First-principles data

tetragonal MnPd14Sb in P4/mmm | r2SCAN meta-GGA | magnetization M: 0.00 Bohr magnetons per atom
tetragonal ScGa15Te8Se32 in I-4 | HSEsol | magnetization M: 0.00 Bohr magnetons per atom
tetragonal NaBa4CuO4(CO3)2 in I-42m | HSE06 hybrid DFT | magnetization M: 0.00 Bohr magnetons per atom
tetragonal Ca4Te3S in P4/mmm | r2SCAN+rVV10 | magnetization M: 0.00 Bohr magnetons per atom
cubic Pr3SnC in Pm-3m | r2SCAN meta-GGA (remark: 4f moments left out) | magnetization M: 0.00 Bohr magnetons per atom
orthorhombic Sr2ZnP2 in Cmc21 | r2SCAN+rVV10 | magnetization M: 0.00 Bohr magnetons per atom
triclinic In7VSe20 in P1 | r2SCAN+rVV10 | magnetization M: 0.00 Bohr magnetons per atom
hexagonal ThFe5 in P6/mmm | r2SCAN meta-GGA | magnetization M: 1.93 Bohr magnetons per atom